Calculated properties

tetragonal CsAuBr3 perovskite(100) surface [I4/mmm, #139], 11.5 Å thick film / WC / electron affinity: 5.39 eV
AuInBi(10-10) surface [P63mc, #186], 7.8 Å thick film / DFT-HSE06 (remark: doubtful) / work function: 4.08 eV
Ga3AlP2Sb2 [Cmm2, #35] / r2SCAN+rVV10 / calculated widest gap near the Fermi level: 0.588 eV / calculated gap between filled and empty levels: 0.588 eV
La3GaO [C2/m], neutral O vacancy, 30-atom cell / r2SCAN+D3(BJ)-ATM / density of states within about 0.4 eV of the Fermi level: 0.897 states/eV per atom
MgTiAuAg(110) surface [F-43m, #216], 11.4 Å thick film / DFT-HSE06 / calculated band gap: 0.00 eV
Hf2Nb2C3 [C2/m], (001) surface, 10.7 Å film / DFT-HSE06 / density of states within about 0.2 eV of the Fermi level: 0.393 states/eV per atom
MnCoB2 [Pmc21], neutral Mn-on-Co antisite, 32-atom cell, from the pure elements / PET-OMat-S (machine-learned potential) / defect formation energy: -0.47 eV
Cd5S4Se(100) surface [I-4, #82], 9.3 Å thick film / DFT-r2SCAN / calculated smallest direct gap: 1.441 eV
Hf4Nb2Al3C3 [C2/c, #15], Al-site In (site 2 of 2), on 1 of 6 sublattice sites / HSEsol / density of states within about 0.4 eV of the Fermi level: 0.269 states/eV per atom
magnesium orthovanadate [Cmce, #64] / DFT (LDA) (remark: doubtful: it includes the strain energy of another functional's geometry) / energy of formation: -2.91 eV/atom
Y2NBi [P4/nmm, #129] / DFT-r2SCAN / lattice constant a: 4.546 Å / lattice constant c: 9.062 Å / density: 7.108 g/cm³ / mean distance to the nearest neighbour: 2.503 Å / mean distance from Y to its nearest neighbour: 2.293 Å
ZrPbO4 [I41md], (110) surface, 4.9 Å film / DFT-PBEsol / electron affinity: 6.38 eV
Fr2NbSeBr5 [I4mm, #107], neutral Br-on-Nb antisite, 36-site supercell / DFT-HSE06 (remark: doubtful) / calculated widest gap near the Fermi level: 1.172 eV
Co3Si2 [P-3m1, #164], Si-site Sb, on 1 of 12 sublattice sites / WC / density of states within about 0.4 eV of the Fermi level: 0.526 states/eV per atom
Pt4Ni4Ga(110) surface [I4/mmm, #139], 11.1 Å thick film / DFT-PBEsol / density of states within about 0.2 eV of the Fermi level: 1.280 states/eV per atom / spin polarisation near the Fermi level: -37.98 % / largest spin moment on one atom: 0.546 μB
In3AlAs2Sb2(11-20) surface [P3m1, #156], 4.4 Å thick film / r2SCAN+D3(BJ)-ATM (remark: doubtful: it includes the strain energy of another functional's geometry) / surface energy: 0.44 J/m2